monoclinic CuZnGaSe3 in Cm, #8
functional: r2SCAN+rVV10
density: 5.52 g/cm³
energy above competing phases: 15 meV/atom
cohesive energy: 3.46 eV/atom

orthorhombic Cu2SnSe2S in Cmc2_1, #36
functional: r2SCAN
free path beyond which half of the heat is carried at 300 K by the Boltzmann equation in r2SCAN: 241.0 nm
share of the heat-carrying phonons' scattering that is by four-phonon collisions at 300 K by the Boltzmann equation in r2SCAN: 18.1 %

orthorhombic La4CoNi(0 1 0) surface in Pmc2_1, #26, no spin
functional: r2SCAN
surface energy: 0.68 J/m2

tetragonal SrAuIn3 in I4mm, #107
functional: the Boltzmann equation for a metal (on r2SCAN's electron-phonon coupling, with PBEsol's spin-orbit correction)
mean free path of electrons at 300 K in r2SCAN, with any correction for spin-orbit coupling: 9.2 nm
phonon-limited resistivity at 300 K: 16.93 μΩ cm
resistivity at 300 K of a square wire 8 nm wide in r2SCAN, with any correction for spin-orbit coupling: 31.5 μΩ cm
Drude lifetime of the electrons at 300 K in r2SCAN, with any correction for spin-orbit coupling: 9.7 fs
ratio of the highest to the lowest resistivity by direction in r2SCAN, with any correction for spin-orbit coupling: 1.25
phonon-limited resistivity at 300 K along the best direction in r2SCAN, with any correction for spin-orbit coupling: 15.79 μΩ cm

Zn4TeSe2S in I-42m
functional: r2SCAN+rVV10
formation energy: -0.77 eV/atom

RbMg4P3 in P4/mmm
functional: HSE06
computed least direct gap: 2.16 eV
computed band gap with spin-orbit coupling: 1.92 eV

θ-Al2O3 in C2/m
functional: Boltzmann equation in r2SCAN+rVV10
share of the lattice thermal conductivity that is tunnelling between modes at 300 K by the Boltzmann equation in r2SCAN: 1.09 %
ratio of the best direction's lattice thermal conductivity to the worst's at 300 K by the Boltzmann equation in r2SCAN: 1.81
lattice thermal conductivity in its worst direction at 300 K by the Boltzmann equation in r2SCAN: 29.60 W/(m K)
mean width of the phonons, as a share of their frequency, at 300 K by the Boltzmann equation in r2SCAN: 0.67 %
mean lattice thermal conductivity in r2SCAN with dispersion forces at 300 K: 40.1 W/(m K)
measured: Al2O3 (sapphire, R-3c): thermal conductivity 0.4 W/(cm K) (300 K)

BaPt(BO3)2 in R-3
functional: a photodiode's simulation (drift-diffusion, with HSE06's gap and AMSET on r2SCAN's bands)
photodiode bandwidth: 0.18 GHz
bandwidth-efficiency product: 0.18 GHz
saturation current density: 10.0 A/cm²
quantum efficiency at 248 nm: 100 %

antiperovskite Fe4N
functional: Meep, on r2SCAN
wire-grid extinction ratio at 193 nm: 24.0 dB
wire-grid transmittance at 193 nm: 29 %

NiTeO4 in P2/c
functional: r2SCAN+U
formation energy: -1.21 eV/atom

tetragonal TiSn2O6 in P4_2/mnm, #136
functional: r2SCAN+U+rVV10
net magnetic moment: 0.00 μB/atom

rhombohedral ScGa2Te4 in R-3m, #166
functional: the Boltzmann equation for a metal (r2SCAN, scaled by Ziman's formula, with PBEsol's spin-orbit correction)
phonon-limited resistivity at 77 K by Ziman's formula: 28.78 μΩ cm